Simulation summary

TaNb2WC2 (P3m1), P3m1 order with 30% unlike pairs by PBE => density of states within about 0.4 eV of the Fermi level 0.392 states/eV per atom, energy relative to the P3m1 order with 40% unlike pairs 1.983 meV/atom
RuCo2NiSi8 (Cm), at 4 GPa by r2SCAN+rVV10 => density of states within about 0.4 eV of the Fermi level 0.315 states/eV per atom
W3MoSe3Te5 (Pm), -0.8% uniaxial strain along [010] by PBE+D3(BJ) => density of states within about 0.4 eV of the Fermi level 0.301 states/eV per atom, energy relative to the unstrained cell 0.488 meV/atom, uniaxial stress, positive in tension -0.886 GPa
RuFe₂Pt (P4/mmm) by LDA => density of states within about 0.4 eV of the Fermi level 1.141 states/eV per atom, largest spin moment on one atom 2.403 μB
NbTi3O8 (Immm), -1% biaxial strain in the (001) plane by PBE (remark: doubtful: the average over energy may be far from the value at the Fermi level itself, and can even change the other way) => density of states within about 0.4 eV of the Fermi level 0.346 states/eV per atom
Pb₃Ru₂O₇ (I4/mmm) by PBE => density of states within about 0.4 eV of the Fermi level 0.526 states/eV per atom, spin polarisation near the Fermi level 0.03 %
Sn2GeSiTe8 (P-42m) by revPBE => density of states within about 0.4 eV of the Fermi level 0.607 states/eV per atom
HfZr₂VN₄ (Pmm2), spins alternating (010) planes by PBE => density of states within about 0.4 eV of the Fermi level 0.406 states/eV per atom, largest spin moment on one atom 1.624 μB, energy relative to the ferromagnetic start -7.03 meV per V atom